First-principles data

| Crystal | Space group | System | Functional | Remark | Result |
|---|---|---|---|---|---|
| Co7NiCu4 | P3m1 | Pt dopant on a Co site (Pt_Co) (site 5 of 7), 14.3% Pt-doped | HSE | doubtful: the cell isn't fully relaxed | density of states within about 0.4 eV of the Fermi level 0.357 states/eV per atom; spin polarisation near the Fermi level -33.79 %; net spin moment of the cell 12.88 μB; largest spin moment on one atom 2.167 μB |
| YNi2CuGa4 | R-3m | (11-20) surface, 6.1 Å film | r²SCAN | - | surface energy 1.24 J/m2 |
| ordered In0.4Ga0.6P0.8Sb0.2 | Cm | Si dopant on a P site (Si_P) (site 4 of 4), site fraction 1/12 | PET-OMat-S (machine-learned potential) | - | substitution energy 0.98 eV |
| Ga2AlAs3 | P2_1 | - | HLE16 | - | theoretical widest gap near the Fermi level 1.214 eV; theoretical gap between filled and empty levels 1.214 eV |